Computed values

formula	symmetry	method	remark	excess enthalpy over a mechanical mixture of I4/mmm Au3Mg4 and I4/mmm Au3Cu4 [meV per atom]
orthorhombic Au6MgCu7	Amm2	PBEsol	doubtful: the cell and its end members may not have kept one structure	2.825
tetragonal Au3Mg2Cu2	I4mm	r²SCAN+SOC	doubtful: it includes the strain energy of another functional's geometry	-25.31